When high-pressure UO₃ is calculated with HSE06, the computed band gap is 4.02 eV. Measurements on UO3 (phase not stated) find a band gap of 2.3 eV.
When ZrHf₄Co (#123) is calculated with LDA, the density of states within about 0.2 eV of the Fermi level is 1.086 states/eV per atom.
We ran PBEsol on Zr₂N₂O (#139) and found that its volume is 17.6 Å³/atom.
When In₂PbFeCl₆ (#148) (-0.8% strain applied along the [112̄0] axis) is calculated with PBEsol (remark: doubtful: the cell may not be fully relaxed), the shortest distance from In to its first shell of neighbours is 3.112 Å, the longest distance from In to its first shell of neighbours is 3.182 Å and the mean transverse strain is 0.408 %.
We ran EAM (force field) on MgTaCo₂ (#225) and found that its lowest optical phonon at the zone centre (negative if imaginary) is 161.8 cm⁻¹.
We ran DD-RSH-CAM on C6H10Cl4N4Pt (P-1) (at 1.5 GPa) and found that its computed band gap is 6.07 eV.
We ran r2SCAN on Ba₂Si₃O₈ (#4) ((001)-plane biaxial strain: +0.75%) and found that its computed smallest direct gap is 5.174 eV.
When La₃Ru₂Sn₃ (#12) is calculated with r2SCAN+SOC, the volume is 26.1 Å³/atom.
We ran PBEsol on PbCd₄S₅ (#160) and found that its hole mass (harmonic mean over directions) is 1.052 m_e.
We ran rev-vdW-DF2 on Ti₂NbSiGe₅ (#5) (remark: doubtful: it includes the strain energy of another functional's geometry) and found that its formation energy is -0.36 eV/atom.
We ran PBEsol on La₂AsN (#227) and found that its energy relative to the P4/mmm order is -232.0 meV/atom.
When Hf₂PdNi₃Al₂ (#156) (-0.5% strain applied along the [112̄0] axis) is calculated with r2SCAN, the density of states within about 0.2 eV of the Fermi level is 0.562 states/eV per atom, the energy relative to the unstrained cell is 0.214 meV/atom and the uniaxial stress, positive in tension is -0.901 GPa.